With r2SCAN meta-GGA, we obtain for Ta3W on top of HfSiO4 (remark: a learned potential made the glass; this method failed a lab check: effective work function on HfO₂) a gate electrode EWF of 4.20 eV.
With r²SCAN+rVV10 with HSE06 band edges, we obtain for InAs(110) deposited on ZrS3(001), lattice match 2 a valence band offset (InAs relative to ZrS3) of 1.59 eV and a conduction band offset (InAs relative to ZrS3) of -0.0813 eV.
Calculations on the ZrC(100)/HoN(100) interface with r²SCAN+rVV10 with HSE06 band edges (remark: this method failed a lab check: a barrier's change between two metals on one substrate; 4f levels left out) yield an n-SBH of 0.0528 eV and a p-SBH of 0.777 eV.
Calculations on R-3m Bi2Te3(0001) on I4/mcm TlSe(110) with r²SCAN+rVV10 yield an ideal work of separation of 0.222 J m⁻² and a shortest interfacial contact distance of 3.50 Å.
With r²SCAN+rVV10, we obtain for AlSb(110)/tetragonal HfO2(100) an ideal work of separation of 1.16 J m⁻², a shortest interfacial contact distance of 1.76 Å and an interface dipole barrier of 2.51 eV.
Calculations on MoP(10-10)/FeF2(001) with r²SCAN+rVV10 (remark: this method failed a lab check: work of separation) yield an ideal work of separation of 1.52 J m⁻².
Calculations on the Pt(111)/AlF3(0001) interface with r²SCAN+rVV10 with HSE06 band edges (remark: this method failed a lab check: a barrier's change between two metals on one substrate) yield an n-SBH of 4.41 eV and a p-SBH of 6.34 eV.
Calculations on Pm-3m HoRh(100) on Fm-3m CaO(100) with r²SCAN+rVV10 yield a shortest interfacial contact distance of 2.16 Å and an interface dipole barrier of 2.05 eV.
Calculations on alpha-WB (space group I4_1/amd) with r2SCAN meta-GGA yield a calculated density of 15.63 g/cm3, an energy above the convex hull of competing phases of -62 meV per atom, a cohesive energy of the solid of 7.46 eV per atom and a DOS(EF) of 0.28 per eV per atom. In the lab, it shows a density of 15.2 g/cm³ (298 K) and a cohesive energy of 7.73 eV per atom (tetragonal, atomization energy from thermochemical data at 298 K).
Calculations on Cd deposited on InGaAs2(110) with r2SCAN meta-GGA yield an interface energy per unit area of 0.466 J m⁻².
Calculations on the (510) surface of monoclinic N2 Ti5 (space group C2/c) with r2SCAN meta-GGA yield a surface formation energy of 2.28 J m⁻².
Calculations on the junction between Al0.4375Ga0.5625As and Al0.0625Ga0.9375As (substrate: GaAs(001)) with HSE06 + spin-orbit coupling yield a conduction band offset (Al0.0625Ga0.9375As relative to Al0.4375Ga0.5625As) of -0.326 eV, a valence band offset (Al0.4375Ga0.5625As relative to Al0.0625Ga0.9375As) of -0.216 eV, a calculated band gap of Al0.4375Ga0.5625As of 1.92 eV and a calculated band gap of Al0.0625Ga0.9375As of 1.37 eV.